Tersoff (force field) predicts that 4H-SiC (space group P63mc) (+2.4% biaxial strain in the (0001) plane, other dimensions held) has a strain-induced change in total energy of 21.22 meV atom⁻¹ and a direction-averaged in-plane stress σip (positive for tension) of 13.33 GPa. MACE-MPA-0 (machine-learned potential) gives La2RuAlO6 (space group I4/m, tetragonal) (uniaxial strain ε = -1.2% along [001]) a strain-induced change in total energy of 1.194 meV atom⁻¹ and a uniaxial stress (tension positive) of -2.721 GPa. PBE gives InVC2 (space group P3m1, trigonal) (uniaxially strained by +2% along [0001], zero transverse strain) a strain-induced change in total energy of 3.211 meV atom⁻¹ and a uniaxial stress (tension positive) of 3.580 GPa. PET-OMAD-S (machine-learned potential) predicts that zinc-blende HgSe (space group F-43m, cubic) ((001)-plane biaxial strain: +4.5%) has a strain-induced change in total energy of 11.61 meV atom⁻¹ and a direction-averaged in-plane stress σip (positive for tension) of 1.421 GPa.